Simulation summary

When Co_6 on NH-terminated TiN(111), NH filling every site of the next N layer (lowest-energy isomer identified, without surface reaction) is calculated with RPBE (remark: the same calculation in r2SCAN+rVV10 missed its lab check; rests on an intact structure that is metastable against reacting with the surface; an idealized termination), the binding energy per atom relative to isolated adatoms (positive = bound) is 0.17 eV, the reaction energy for cluster(N) → cluster(N−1) + isolated adatom, all adsorbed is 0.05 eV, the E/atom above the bulk metal is 1.80 eV, the binding energy per atom relative to free atoms (positive = bound) is 2.56 eV and the energy to split into supported clusters of 3 and 3 atoms is -3.05 eV. When a 3-atom W cluster on Si(100)-(2×1), with one OH and one H on each dimer, and every OH on the same side of the row (lowest form found, including any reaction with the surface) is calculated with rev-vdW-DF2 (remark: the same calculation in r2SCAN+rVV10 missed its lab check; an atom lies within the surface; includes the cost of raising sunken adatoms to the surface; it reacts with the surface, and a lower structure may well be missing), the binding energy per atom relative to isolated adatoms (positive = bound) is 1.13 eV.